Simulation summary

According to PBEsol, a (100) slab of Zr4NiGa intermetallic in I422 (13.3 Å film) has an electron work function of 3.2 eV.

According to HSE06, a (10-10) slab of CaLa2Ag6 intermetallic in P6/mmm (14.3 Å film) has an electron work function of 3.4 eV.

According to PBEsol, a (11-20) slab of ruthenium(VI) oxide in P6_322 (11.8 Å film) has an electron work function of 6.6 eV.

At the HSE06 level, a (100) slab of Ir8Pt intermetallic in I4/mmm (16.3 Å film) shows an electron work function of 4.8 eV.

At the LDA level, a (101) slab of AuAgIn4 intermetallic in P4/mmm (11.3 Å film) shows an electron work function of 4.3 eV.

At the N12 level, the (010) surface of PdNiAu2Sn6 in P21/c (12.8 Å film) shows an electron work function of 3.9 eV.

According to r²SCAN+rVV10, a (100) slab of CaRhPtGa2 intermetallic in P4/nmm (4.2 Å film) has an electron work function of 4.0 eV.

At the r2SCAN level, the (100) surface of ZrS in P4/nmm (8.9 Å film) shows an electron work function of 3.2 eV.

At the HSE06 level, a (110) slab of Au5Cu3 intermetallic in P4/mmm (6.0 Å film) shows an electron work function of 4.9 eV.

According to r2SCAN, the (100) surface of LaCo2AsN in Cmcm (7.5 Å film) has an electron work function of 3.6 eV.

At the LDA level, a (010) slab of Y6P5As in C2/m (17.9 Å film) shows an electron work function of 4.0 eV.

According to LDA, a (11-20) slab of barium lanthanum nickel arsenide BaLaNi2As2 in P-3m1 (8.2 Å film) has an electron work function of 3.5 eV.

At the LDA level, the (110) surface of TiCo2Al3 in P4/mmm (6.0 Å film) shows an electron work function of 4.6 eV.

At the r2SCAN level, a (10-10)-oriented film of IrPt2 intermetallic (about 12 Å thick ({211} on the underlying cubic axes), with Pd for the outermost Pt) shows an electron work function of 5.1 eV.

At the OFR2 level, a (100)-oriented film of indium bismuth sulfide InBiS2 (about 12 Å thick (on the ordered crystal's own axes)) shows an electron work function of 4.4 eV.

At the PBEsol level, a (11-20)-oriented film of ScAuIn intermetallic (about 9 Å thick, with Mg for the outermost In) shows an electron work function of 4.1 eV.